DFT results

Compound, Case, Method, Remark, Isotropic component of the phosphorus-31 hyperfine tensor [MHz], Dipolar ³¹P hyperfine coupling T (A∥ = A_iso + 2T) [MHz]
zinc blende InP, "defect pair of a Si-for-In substitution and an In vacancy, charge -1, spin 1/2, about C1 symmetry, nucleus: P with 3 In at 2.55 to 2.56 Å, with the most spin", PBEsol on HSE06 geometries, the isotropic part lacks core polarization; in a test radical the isotropic part was over 25% off the all-electron value, 259, 179
3C-GaP, "Au-for-Ga substitution, charge -1, spin 1/2, about Cs symmetry, nucleus: P with 4 Ga at 2.35 to 2.37 Å, 3.84 Å from the atom with the most spin", DD-PBE0 on HSE06 geometries, the isotropic part lacks core polarization, 18.4, 7.26
zircon-type HfSiO₄, "defect pair of a P-for-Si substitution and a Ti-for-Hf substitution, charge 0, spin 1/2, about C2v symmetry, nucleus: P with 4 O at 1.52 to 1.56 Å, part of the defect, 3.22 Å from the atom with the most spin", PBEsol on HSE06 geometries, the isotropic part lacks core polarization; in a test radical the isotropic part was over 25% off the all-electron value, -0.03, -1.33
4H-SiC, "defect pair of a Be-for-Si substitution and a P-for-C substitution, 4H polytype, charge 0, spin 1/2, on the hexagonal site of Si and the quasi-cubic site of C, about C1 symmetry, nucleus: P with 1 Be at 2.12 Å and 3 Si at 2.16 to 2.17 Å, part of the defect and with the most spin", PBEsol on HSE06 geometries, the isotropic part lacks core polarization; in a test radical the isotropic part was over 25% off the all-electron value, 305, 79.7